Computed values

MACE-MPA-0 (machine-learned potential) gives Fe2PtNiN (space group P4/mmm, tetragonal) a lowest q = 0 optical phonon frequency ν_opt (minus sign if imaginary) of 81.38 1/cm.
SevenNet-l3i5 (machine-learned potential) predicts that Gd4PtHg2Ga (space group Pmmm, orthorhombic) has a lowest q = 0 optical phonon frequency ν_opt (minus sign if imaginary) of 12.69 1/cm.
PET-MAD-S 1.6 (machine-learned potential) gives MgCd3Se2Te2 (space group Cmm2, orthorhombic) a lowest q = 0 optical phonon frequency ν_opt (minus sign if imaginary) of 38.03 1/cm.
PET-OMAD-S (machine-learned potential) gives Mg3ZnSe2Te2 (space group Pmm2) a lowest q = 0 optical phonon frequency ν_opt (minus sign if imaginary) of 44.74 1/cm.
DFT-PBEsol predicts that VNi (space group Amm2) has a lowest q = 0 optical phonon frequency ν_opt (minus sign if imaginary) of 50.88 1/cm.
PET-OMat-S (machine-learned potential) gives Sr2UZnO6 (space group Fm-3m) a lowest q = 0 optical phonon frequency ν_opt (minus sign if imaginary) of -167.7 1/cm.
DFT-PBEsol predicts that La4PTe2O (space group P2/m) has a lowest q = 0 optical phonon frequency ν_opt (minus sign if imaginary) of 64.10 1/cm.
rVV10 gives C14H10Cl4FeO2S7 (space group P-1) a lowest q = 0 optical phonon frequency ν_opt (minus sign if imaginary) of 24.76 1/cm.
r²SCAN+D3(BJ) gives C5H5NS3 (space group P-1, triclinic) a lowest q = 0 optical phonon frequency ν_opt (minus sign if imaginary) of 39.73 1/cm.
DFT-PBEsol predicts that Rb3Nb2S11 (space group C2/c) has a lowest q = 0 optical phonon frequency ν_opt (minus sign if imaginary) of 21.95 1/cm.
SevenNet-l3i5 (machine-learned potential) gives BaCdBiCl (space group P4/nmm, tetragonal) a lowest q = 0 optical phonon frequency ν_opt (minus sign if imaginary) of 23.86 1/cm.
PET-OMat-S (machine-learned potential) predicts that MoW2C (space group Cmcm, orthorhombic) has a lowest q = 0 optical phonon frequency ν_opt (minus sign if imaginary) of 81.33 1/cm.